Calculated properties

a-InGaZnO (In:Ga:Zn = 2:1:3), O atom (bonded to 2 Ga and 2 Zn; 3.98 Å from the defect) at an O vacancy holding one H (charge +1; as H on metal; the missing O was bonded to 1 In, 1 Ga and 1 Zn; nearest metals Zn at 1.9 Å, In at 2.2 Å, In at 3.0 Å, Zn at 3.1 Å and Zn at 3.1 Å) | LAK on r2SCAN geometries (remark: such values missed their lab check; a learned potential made the glass; includes a lasting rearrangement of the glass) | NQCC C_Q for ¹⁷O: -4.06 MHz
amorphous In-Zn-O with In:Zn = 1:3, O atom (bonded to 1 In and 3 Zn at 1.92 to 2.43 Å), undefected host, quenched structure no. 6 | DFT (r2SCAN) (remark: such values missed their lab check; a learned potential made the glass) | NQCC C_Q for ¹⁷O: 3.32 MHz | asymmetry parameter η of the electric field gradient tensor: 0.71
a-InGaZnO (In:Ga:Zn = 1:3:2), O atom (bonded to 2 Ga and 1 Zn; 3.65 Å from the defect) at an O vacancy (charge +2; the missing O was bonded to 2 In and 1 Ga; nearest metals In at 2.2 Å, Ga at 2.8 Å, In at 3.0 Å, Zn at 3.2 Å and Ga at 3.3 Å) | LAK on r2SCAN geometries (remark: such values missed their lab check; a learned potential made the glass) | NQCC C_Q for ¹⁷O: 5.16 MHz
amorphous In-Ga oxide (In:Ga = 1:1), O atom (bonded to 2 In and 1 Ga; 3.05 Å from the defect) at an O vacancy (charge 0; the missing O was bonded to 1 In and 2 Ga; nearest metals Ga at 1.4 Å, In at 1.9 Å, Ga at 2.2 Å, In at 3.6 Å and Ga at 3.7 Å) | DFT (r2SCAN) (remark: such values missed their lab check; a learned potential made the glass) | NQCC C_Q for ¹⁷O: 2.12 MHz | asymmetry parameter η of the electric field gradient tensor: 0.82
amorphous In-Ga-Zn oxide (In:Ga:Zn = 3:2:1), O atom (bonded to 2 In and 2 Ga; to 1 In and 2 Ga without the defect; 2.56 Å from the defect) at an O vacancy holding one H (charge -1; as H on metal; the missing O was bonded to 1 In, 1 Ga and 1 Zn; nearest metals In at 1.9 Å, Ga at 2.0 Å, Zn at 2.4 Å, In at 2.5 Å and Ga at 3.0 Å) | DFT (r2SCAN) (remark: such values missed their lab check; a learned potential made the glass; it may ionize in a larger cell; metals trap two of the electrons, and in HSE06 such forms are almost never as stable as charge +1; includes a lasting rearrangement of the glass) | NQCC C_Q for ¹⁷O: 1.54 MHz | asymmetry parameter η of the electric field gradient tensor: 0.81
amorphous Ga-Zn-O with Ga:Zn = 5:1, O atom (bonded to 3 Ga and 1 Zn; 3.72 Å from the defect) at an O vacancy (charge +2; the missing O was bonded to 3 Ga; nearest metals Ga at 1.7 Å, Ga at 2.4 Å, Ga at 2.7 Å, Ga at 2.9 Å and Ga at 3.2 Å) | LAK on r2SCAN geometries (remark: such values missed their lab check; a learned potential made the glass) | NQCC C_Q for ¹⁷O: 2.56 MHz
amorphous In2O3, O atom (bonded to 4 In; 3.51 Å from the defect) at interstitial H (charge +1; as a hydroxyl; nearest metals In at 2.6 Å, In at 2.7 Å, In at 2.7 Å, In at 2.9 Å and In at 2.9 Å) | HSE06 on r2SCAN geometries (remark: such values missed their lab check; a learned potential made the glass) | NQCC C_Q for ¹⁷O: 3.16 MHz
a-InGaZnO (In:Ga:Zn = 1:3:6), O atom (bonded to 2 Ga and 1 Zn; 2.65 Å from the defect) at an O vacancy holding two H (charge 0; as two H on metals; the missing O was bonded to 2 Ga and 1 Zn; nearest metals Ga at 1.8 Å, Ga at 1.9 Å, Zn at 2.5 Å, Ga at 2.6 Å and Zn at 3.2 Å) | HSE06 on r2SCAN geometries (remark: such values missed their lab check; a learned potential made the glass) | NQCC C_Q for ¹⁷O: 5.57 MHz
amorphous In-Zn oxide (In:Zn = 5:1), O atom (bonded to 4 In; 2.79 Å from the defect) at an O vacancy holding one H (charge +1; as H on metal; the missing O was bonded to 2 In and 1 Zn; nearest metals Zn at 1.9 Å, In at 2.2 Å, In at 2.5 Å, Zn at 3.2 Å and In at 3.2 Å) | HSE06 on r2SCAN geometries (remark: such values missed their lab check; a learned potential made the glass; the sign means little, as η is near 1) | NQCC C_Q for ¹⁷O: 3.84 MHz
a-InGaZnO (In:Ga:Zn = 5:1:6), O atom (bonded to 1 In, 1 Ga and 2 Zn; to 1 In and 3 Zn without the defect; 3.34 Å from the defect) at an O vacancy (charge +2; the missing O was bonded to 4 Zn; nearest metals Zn at 2.0 Å, Zn at 2.1 Å, Zn at 2.1 Å, Zn at 2.3 Å and Ga at 3.3 Å) | DFT (r2SCAN) (remark: such values missed their lab check; a learned potential made the glass; the sign means little, as η is near 1) | NQCC C_Q for ¹⁷O: 2.38 MHz | asymmetry parameter η of the electric field gradient tensor: 0.92
amorphous In-Ga oxide (In:Ga = 2:1), O atom (bonded to 2 In and 1 Ga; 3.43 Å from the defect) at interstitial H (charge +1; as a hydroxyl; nearest metals In at 2.5 Å, In at 2.6 Å, Ga at 2.6 Å, In at 3.0 Å and In at 3.3 Å) | HSE06 on r2SCAN geometries (remark: such values missed their lab check; a learned potential made the glass) | NQCC C_Q for ¹⁷O: 5.70 MHz
a-InGaZnO (In:Ga:Zn = 1:4:1), O atom (bonded to 3 Ga; 3.14 Å from the defect) at an O vacancy holding one H (charge -1; as H on metal; the missing O was bonded to 1 In, 1 Ga and 1 Zn; nearest metals Ga at 1.7 Å, In at 2.0 Å, Zn at 2.2 Å, Ga at 3.2 Å and Ga at 3.7 Å) | HSE06 on r2SCAN geometries (remark: such values missed their lab check; a learned potential made the glass; metals trap two of the electrons, and in HSE06 such forms are almost never as stable as charge +1) | NQCC C_Q for ¹⁷O: 4.49 MHz
amorphous In-Ga-O with In:Ga = 1:5, O atom (bonded to 2 In and 2 Ga at 1.88 to 2.65 Å), undefected host, quenched structure no. 5 | HSE06 on r2SCAN geometries (remark: such values missed their lab check; a learned potential made the glass) | NQCC C_Q for ¹⁷O: 2.57 MHz
amorphous Ga-Zn oxide (Ga:Zn = 1:1), O atom (bonded to 1 Ga and 3 Zn; 3.82 Å from the defect) at an O vacancy holding one H (charge -1; as H on metal; the missing O was bonded to 2 Ga and 1 Zn; nearest metals Zn at 1.7 Å, Ga at 1.7 Å, Ga at 2.1 Å, Zn at 3.4 Å and Ga at 3.5 Å) | DFT (r2SCAN) (remark: such values missed their lab check; a learned potential made the glass; metals trap two of the electrons) | NQCC C_Q for ¹⁷O: 3.57 MHz | asymmetry parameter η of the electric field gradient tensor: 0.54
a-InGaZnO (In:Ga:Zn = 3:1:2), O atom (bonded to 3 In and 1 Zn; 2.94 Å from the defect) at an O vacancy holding one H (charge -1; as H on metal; the missing O was bonded to 1 In and 3 Zn; nearest metals Zn at 1.7 Å, Zn at 1.9 Å, In at 2.0 Å, Zn at 2.1 Å and Zn at 3.3 Å) | LAK on r2SCAN geometries (remark: such values missed their lab check; a learned potential made the glass; it may ionize in a larger cell; metals trap two of the electrons, and in HSE06 such forms are almost never as stable as charge +1) | NQCC C_Q for ¹⁷O: 2.41 MHz
amorphous Ga<sub>2</sub>O<sub>3</sub> (a-Ga<sub>2</sub>O<sub>3</sub>), O atom (bonded to 3 Ga at 1.82 to 1.95 Å) (the lower in coupling of 2 such), undefected host, quenched structure no. 8 | DFT (r2SCAN) (remark: such values missed their lab check; a learned potential made the glass) | NQCC C_Q for ¹⁷O: 4.74 MHz | asymmetry parameter η of the electric field gradient tensor: 0.23
a-InGaZnO (In:Ga:Zn = 2:1:2), O atom (bonded to 1 In, 1 Ga and 2 Zn; 3.75 Å from the defect) at an O vacancy (charge 0; the missing O was bonded to 2 In and 1 Zn; nearest metals In at 1.7 Å, In at 1.9 Å, Zn at 2.0 Å, Zn at 2.9 Å and Ga at 3.6 Å) | LAK on r2SCAN geometries (remark: such values missed their lab check; a learned potential made the glass) | NQCC C_Q for ¹⁷O: -1.23 MHz
a-InGaZnO (In:Ga:Zn = 2:1:1), O atom (bonded to 2 In and 2 Ga; 2.31 Å from the defect) at interstitial H (charge +1; as a hydroxyl; nearest metals In at 2.5 Å, In at 2.5 Å, Ga at 2.5 Å, Ga at 2.5 Å and In at 2.9 Å) | DFT (r2SCAN) (remark: such values missed their lab check; a learned potential made the glass) | NQCC C_Q for ¹⁷O: -3.14 MHz | asymmetry parameter η of the electric field gradient tensor: 0.68
a-InGaZnO (In:Ga:Zn = 4:1:1), O atom (bonded to 3 In; 2.63 Å from the defect) at interstitial H (charge -1; as H on metal; nearest metals In at 1.9 Å, In at 2.0 Å, In at 2.7 Å, In at 2.9 Å and In at 3.5 Å) | HSE06 on r2SCAN geometries (remark: such values missed their lab check; a learned potential made the glass; usually not the lowest form at this charge) | NQCC C_Q for ¹⁷O: 4.09 MHz
amorphous Ga-Zn-O with Ga:Zn = 2:1, O atom (bonded to 2 Ga and 1 Zn; 3.60 Å from the defect) at interstitial H (charge -1; as a hydroxyl; nearest metals Ga at 2.4 Å, Zn at 2.7 Å, Ga at 2.8 Å, Ga at 3.0 Å and Ga at 3.0 Å) | HSE06 on r2SCAN geometries (remark: such values missed their lab check; a learned potential made the glass; metals trap two of the electrons) | NQCC C_Q for ¹⁷O: 5.90 MHz
amorphous In-Ga-O with In:Ga = 1:2, O atom (bonded to 1 In and 2 Ga at 1.86 to 2.13 Å), undefected host, quenched structure no. 3 | HSE06 on r2SCAN geometries (remark: such values missed their lab check; a learned potential made the glass) | NQCC C_Q for ¹⁷O: 2.21 MHz
amorphous In-Zn oxide (In:Zn = 1:2), O atom (bonded to 1 In and 3 Zn; 2.59 Å from the defect) at an O vacancy with one H 4.2 Å away (charge -1; as H on metal; the missing O was bonded to 2 In and 2 Zn; the metals nearest to the vacant site are In at 1.6 Å, Zn at 2.0 Å, Zn at 2.5 Å, In at 3.1 Å and Zn at 3.3 Å) | LAK on r2SCAN geometries (remark: such values missed their lab check; a learned potential made the glass; it may ionize in a larger cell; metals trap two of the electrons, and in HSE06 such forms are almost never as stable as charge +1; the sign means little, as η is near 1) | NQCC C_Q for ¹⁷O: -2.25 MHz
amorphous In-Zn-O with In:Zn = 2:1, O atom (neighbours Zn at 2.06 Å (which has 4 O), In at 2.14 Å (3 O), In at 2.18 Å (6 O), In at 2.22 Å (6 O); 2.82 Å from the defect) at an O vacancy holding one H (charge -1; as H on metal; the missing O was bonded to 3 In; nearest metals In at 1.8 Å, In at 2.1 Å, In at 2.7 Å, In at 3.5 Å and In at 3.6 Å) | HSE06 on r2SCAN geometries (remark: such values missed their lab check; a learned potential made the glass; it may ionize in a larger cell; metals trap two of the electrons, and in HSE06 such forms are almost never as stable as charge +1; the sign means little, as η is near 1) | NQCC C_Q for ¹⁷O: 1.26 MHz | asymmetry parameter η of the electric field gradient tensor: 0.93
amorphous In-Ga-O with In:Ga = 3:1, O atom (bonded to 4 In at 2.09 to 2.64 Å), undefected host, quenched structure no. 7 | HSE06 on r2SCAN geometries (remark: such values missed their lab check; a learned potential made the glass) | NQCC C_Q for ¹⁷O: 3.45 MHz
amorphous In-Ga-Zn oxide (In:Ga:Zn = 2:3:1), O atom (bonded to 2 Ga and 1 Zn; 3.28 Å from the defect) at an O vacancy (charge 0; the missing O was bonded to 2 In and 1 Ga; nearest metals Ga at 1.5 Å, In at 1.7 Å, In at 2.5 Å, Ga at 2.8 Å and Zn at 3.1 Å) | DFT (r2SCAN) (remark: such values missed their lab check; a learned potential made the glass) | NQCC C_Q for ¹⁷O: 5.63 MHz | asymmetry parameter η of the electric field gradient tensor: 0.33
a-InGaZnO (In:Ga:Zn = 1:2:1), O atom (bonded to 1 In, 2 Ga and 1 Zn; 2.51 Å from the defect) at interstitial H (charge -1; as H on metal; nearest metals Ga at 1.6 Å, In at 2.1 Å, Zn at 2.9 Å, Zn at 3.4 Å and Zn at 3.4 Å) | HSE06 on r2SCAN geometries (remark: such values missed their lab check; a learned potential made the glass; usually not the lowest form at this charge; includes a lasting rearrangement of the glass) | NQCC C_Q for ¹⁷O: -1.64 MHz
amorphous Ga-Zn oxide (Ga:Zn = 1:2), O atom (bonded to 1 Ga and 3 Zn at 1.88 to 2.10 Å), defect-free, quenched sample 7 | DFT (r2SCAN) (remark: such values missed their lab check; a learned potential made the glass) | NQCC C_Q for ¹⁷O: -2.32 MHz | asymmetry parameter η of the electric field gradient tensor: 0.86
amorphous In-Zn-O with In:Zn = 1:1, O atom (bonded to 3 In and 1 Zn at 1.99 to 2.34 Å), undefected host, quenched structure no. 5 | HSE06 on r2SCAN geometries (remark: such values missed their lab check; a learned potential made the glass) | NQCC C_Q for ¹⁷O: -2.59 MHz
a-InGaZnO (In:Ga:Zn = 3:1:1), O atom (bonded to 2 In and 1 Ga at 1.84 to 2.19 Å), undefected host, quenched structure no. 8 | DFT (r2SCAN) (remark: such values missed their lab check; a learned potential made the glass) | NQCC C_Q for ¹⁷O: 4.62 MHz | asymmetry parameter η of the electric field gradient tensor: 0.54
amorphous InGaZnO<sub>4</sub> (a-InGaZnO<sub>4</sub>), O atom (bonded to 1 In, 1 Ga and 1 Zn; 3.18 Å from the defect) at an O vacancy holding one H (charge -1; as H on metal; the missing O was bonded to 1 In, 2 Ga and 1 Zn; nearest metals Zn at 1.9 Å, Ga at 1.9 Å, In at 2.5 Å, Ga at 2.9 Å and Ga at 3.1 Å) | DFT (r2SCAN) (remark: such values missed their lab check; a learned potential made the glass; it may ionize in a larger cell; metals trap two of the electrons, and in HSE06 such forms are almost never as stable as charge +1; includes a lasting rearrangement of the glass) | NQCC C_Q for ¹⁷O: 5.33 MHz | asymmetry parameter η of the electric field gradient tensor: 0.47